Q: What does DFT (PBEsol) give for Pd2SeO (Fmmm, No. 69)?
A: The energy of mixing from PdO and PdSe in the P42/mmc structure is 174.8 meV/atom.